First-principles data

Within DFT (PBEsol), B1 MgO (under uniaxial strain of +0.75% in the [111] direction) is found to have a strain energy of 0.526 meV per atom and a uniaxial stress (tension positive) of 2.482 GPa.

Within PET-OMAD-S (machine-learned potential), Al3 In4 P6 Sb1 in Cm, monoclinic (+4.5% [001]/[010] shear strain) is found to have a strain energy of 5.841 meV per atom and a stress in shear of 1.726 GPa.

Within DFT (PBEsol), chalcopyrite-type ZnSnSb2 (-3% uniaxial deformation along [110], cell otherwise fixed) is found to have a strain energy of 7.603 meV per atom and a uniaxial stress (tension positive) of -2.728 GPa.

Within MS-B86bl, GaAl2P3 in I-4m2 (+2% biaxial strain in the (001) plane, other dimensions held) is found to have a strain energy of 10.09 meV per atom and an average in-plane normal stress (+ tensile, − compressive) of 3.583 GPa.

Within PET-OMat-S (machine-learned potential), NbW2Mo9 in Immm (+1.5% biaxial strain in the (010) plane) is found to have a strain energy of 8.803 meV per atom and an average in-plane normal stress (+ tensile, − compressive) of 5.720 GPa.

Within DFT-LDA, Hf1 N2 O1 Zr1 in I4mm, tetragonal (under uniaxial strain of +1.5% in the [110] direction) is found to have a strain energy of 2.791 meV per atom and a uniaxial stress (tension positive) of 3.539 GPa.

Within SCAN, In1 N1 Ti3 in Pm-3m, cubic (under uniaxial strain of +4.5% in the [001] direction) (remark: doubtful) is found to have a strain energy of -3.710 meV per atom.

CsBrF2 in R-3m (-0.75% biaxial strain in the (0001) plane) was studied in MACE-MPA-0 (machine-learned potential), where its strain energy equals 0.128 meV per atom and its average in-plane normal stress (+ tensile, − compressive) equals -0.111 GPa.

Within SCAN, wurtzite GaN in P63mc (+2.4% uniaxial strain along [11-20]) is found to have a strain energy of 6.395 meV per atom and a uniaxial stress (tension positive) of 7.010 GPa.

Al2 C1 S1 in P-4m2, tetragonal (+6.75% [001]/[110] shear strain) was studied in DFT-LDA, where its strain energy equals 18.07 meV per atom and its stress in shear equals 5.724 GPa.

Hf1 Se3 in P21/m, monoclinic (+1.5% [100]/[010] shear strain) was studied in r2SCAN+D3(BJ), where its strain energy equals 0.510 meV per atom and its stress in shear equals 0.464 GPa.

O12 W1 Y6 in R-3, rhombohedral (under uniaxial strain of -2.4% in the [0001] direction) was studied in DFT (PBEsol), where its strain energy equals 5.522 meV per atom and its uniaxial stress (tension positive) equals -5.641 GPa.

Cu1 F1 Sr1 Te1 in P4/nmm, tetragonal (under uniaxial strain of +2.4% in the [100] direction) was studied in r2SCAN meta-GGA, where its strain energy equals 3.121 meV per atom and its uniaxial stress (tension positive) equals 2.002 GPa.

AlN in P42/mnm (-3% uniaxial strain along [110]) was studied in MEAM (force field) (remark: doubtful: it relaxed to a cell whose proportions differ from the given one's by over 8%), where its strain energy equals 5.082 meV per atom and its uniaxial stress (tension positive) equals -4.938 GPa.

Within OFR2, MgHg3S4 in P3m1 (+2.25% shear strain between [1-100] and [0001]) is found to have a strain energy of 0.500 meV per atom and a stress in shear of 0.283 GPa.

2H-BaNiO3 (biaxial ε∥ = -1.5%, (10-10) plane) was studied in r2SCAN meta-GGA, where its strain energy equals 4.459 meV per atom and its average in-plane normal stress (+ tensile, − compressive) equals -3.690 GPa.